* interstitial Se inside the layer in free-standing monolayer InSe: dielectric-dependent range-separated hybrid r2SCAN (remark: such values missed their lab check) transition level above valence band (+1/0) 0.43 eV, transition level below conduction band (+1/0) 2.75 eV, transition level relative to the vacuum level (+1/0) -6.52 eV
* Se_W point defect in 1L Janus WSSe (2H), free-standing: dielectric-dependent range-separated hybrid r2SCAN (remark: an unsure charge correction; such values missed their lab check) transition level above valence band (-1/-2) 2.85 eV, transition level below conduction band (-1/-2) -0.08 eV, transition level relative to the vacuum level (-1/-2) -3.27 eV
* wurtzite AlN (space group P63mc), vacancy of Al, net spin 3 μB at charge 0 and 2 μB at charge -1: DD-r2SCAN transition level above valence band (0/-1) 2.51 eV, transition level below conduction band (0/-1) 4.14 eV
* ordered PbZr0.5Ti0.5O3 (space group R3m, no. 160), W substituting for Pb, on the 3a site with 9 O neighbours at a mean 2.77 Å: DD-RSH-CAM (remark: spin-orbit coupling matters here, and is left out; less sure for a partly filled d or f shell; a charge may not be stable) transition level above valence band (+4/+3) 2.80 eV, transition level below conduction band (+4/+3) 1.59 eV, transition level above valence band (+3/+2) 2.98 eV, transition level below conduction band (+3/+2) 1.41 eV
* La substituting for W in free-standing monolayer 2H-WSe2: HSE (remark: such values missed their lab check) transition level above valence band (+1/0) -0.13 eV, transition level below conduction band (+1/0) 2.20 eV, transition level relative to the vacuum level (+1/0) -5.60 eV, transition level above valence band (0/-1) 0.95 eV, transition level below conduction band (0/-1) 1.13 eV, transition level relative to the vacuum level (0/-1) -4.52 eV
* cubic yttrium(III) oxide (space group Ia-3, no. 206), oxygen divacancy, in its lowest form at each charge: DD-r2SCAN (remark: a doubtful electronic state; not checked against measurements) transition level above valence band (0/-1) 5.98 eV, pressure coefficient of the transition level's height above the valence band (0/-1) 13 meV/GPa, pressure coefficient of the transition level's depth below the conduction band (0/-1) 16 meV/GPa
* ordered Hf0.5Zr0.5O2 (space group P-1, no. 2), B interstitial, an ordered alloy: DD-RSH-CAM (remark: a lower state may be missing; a charge may not be stable; this method missed its lab check) transition level above valence band (+1/0) 5.55 eV, transition level below conduction band (+1/0) 0.97 eV, transition level above valence band (0/-1) 5.64 eV, transition level below conduction band (0/-1) 0.88 eV
* cubic diamond (carbon), substitutional W: G₀W₀@r2SCAN + r2SCAN relaxation energies (remark: spin-orbit coupling matters here, and is left out; less sure for a partly filled d or f shell; an unsure finite-size correction; the host's gap may be too narrow; not converged with the cell's size; not checked against measurements) transition level above valence band (+2/+1) 0.59 eV
* rhombohedral germanium monotelluride, B substituting for Ge: G₀W₀@r2SCAN + r2SCAN+rVV10 relaxation energies (remark: spin-orbit coupling matters here, and is left out; a charge may not be stable; not converged with the cell's size; not checked against measurements) transition level above valence band (0/-1) 0.60 eV
* H_Se in free-standing monolayer 1T-PtSe2: HSE (remark: such values missed their lab check) transition level above valence band (+1/0) 0.57 eV, transition level below conduction band (+1/0) 1.41 eV, transition level relative to the vacuum level (+1/0) -5.57 eV, transition level above valence band (0/-1) 1.28 eV, transition level below conduction band (0/-1) 0.70 eV, transition level relative to the vacuum level (0/-1) -4.85 eV
* 4H-silicon carbide (space group P6_3mc, no. 186), Re substituting for Si, on the 2b site with 4 C neighbours at a mean 1.89 Å: r2SCAN with HSE06 band edges (remark: spin-orbit coupling matters here, and is left out; less sure for a partly filled d or f shell; a charge may not be stable; an unsure finite-size correction; the host's gap may be too narrow) transition level above valence band (+3/+2) 0.05 eV, transition level below conduction band (+3/+2) 3.08 eV
* m-hafnium dioxide, Rh substituting for Hf, net spin 1 μB at charge -2 and 0 μB at charge -3, in a metastable form at charge -3: DD-r2SCAN transition level above valence band (-2/-3) 5.39 eV, transition level below conduction band (-2/-3) 1.19 eV